Simulation summary

| formula | system | theory | Hirshfeld charge of the C atom (in the top atomic layer) [e] | Hirshfeld charge of the C atom (in the second atomic layer) [e] | Hirshfeld charge of the C atom (in the third atomic layer (between the dimer rows)) [e] | Hirshfeld charge of the C atom (in the third atomic layer (under a dimer row)) [e] | Hirshfeld charge of the C atom (in the fourth atomic layer (between the dimer rows)) [e] | Hirshfeld charge of the C atom (in the fourth atomic layer (under a dimer row)) [e] |
|---|---|---|---|---|---|---|---|---|
| clean Si(001)-2×1, calculated in a cell of four dimers | neutral C atom on Si's site, 1.18 nm² supercell | r²SCAN+rVV10 | -0.31 | -0.28 | -0.25 | -0.28 | -0.25 | -0.27 |